1. interstitial H in amorphous In-Hf oxide (In:Hf = 5:1), charge -1, with H bonded to In at 2.01 Å, In at 2.03 Å, and 2.41 Å from the nearest O: DFT (r2SCAN) (remark: a learned potential made the glass; this method's wavenumbers just missed their lab check) highest harmonic wavenumber of H 1174 cm-1, Bader charge of H -0.52 e
2. interstitial H in amorphous In-Ti-O with an In/Ti atomic ratio of 5/1, In–H–In bridge in charge state -1, bonds of 1.96 and 2.17 Å, min. H···O separation 2.52 Å: DFT (r2SCAN) (remark: a learned potential made the glass; this method's wavenumbers just missed their lab check) highest harmonic wavenumber of H 1222 cm-1, Bader charge of H -0.52 e
3. interstitial H in amorphous Sn-Zn-O with an Sn/Zn atomic ratio of 1/1, Zn–H–Zn bridge in charge state -1, bonds of 1.60 and 2.00 Å, min. H···O separation 2.42 Å: DFT (r2SCAN) (remark: a learned potential made the glass; this method's wavenumbers just missed their lab check) highest harmonic wavenumber of H 1652 cm-1, Bader charge of H -0.43 e
4. an O vacancy holding one H in amorphous Ga-Sn-Zn oxide (Ga:Sn:Zn = 1:2:4), charge +1, with H bonded to Zn at 1.64 Å, Ga at 1.70 Å, and 2.62 Å from the nearest O: DFT (r2SCAN) (remark: a learned potential made the glass; this method's wavenumbers just missed their lab check) highest harmonic wavenumber of H 1740 cm-1, Bader charge of H -0.46 e
5. hydrogen interstitial (H_i) in a-In-Sn-Zn-O with In:Sn:Zn = 4:1:1, In–H–In bridge in charge state -1, bonds of 1.84 and 1.91 Å, min. H···O separation 2.23 Å: DFT (r2SCAN) (remark: a learned potential made the glass; this method's wavenumbers just missed their lab check) highest harmonic wavenumber of H 1526 cm-1, Bader charge of H -0.39 e
6. one H substituting for O in amorphous Al-Sn-Zn oxide (Al:Sn:Zn = 1:2:4), q = +1, H–Zn = 1.76 Å, H–Sn = 1.88 Å, nearest O at 2.52 Å from H: DFT (r2SCAN) (remark: a learned potential made the glass; this method's wavenumbers just missed their lab check) highest harmonic wavenumber of H 1325 cm-1, Bader charge of H -0.44 e
7. interstitial H in amorphous In-Sn oxide (In:Sn = 5:1), charge -1, with H bonded to In at 1.78 Å, In at 1.98 Å, and 2.38 Å from the nearest O: DFT (r2SCAN) (remark: a learned potential made the glass; this method's wavenumbers just missed their lab check) highest harmonic wavenumber of H 1589 cm-1, Bader charge of H -0.41 e
8. hydrogen interstitial (H_i) in a-In-Ga-Sn-O with In:Ga:Sn = 4:1:1, In–H–In bridge in charge state -1, bonds of 1.84 and 1.94 Å, min. H···O separation 2.50 Å: DFT (r2SCAN) (remark: a learned potential made the glass; this method's wavenumbers just missed their lab check) highest harmonic wavenumber of H 1467 cm-1, Bader charge of H -0.42 e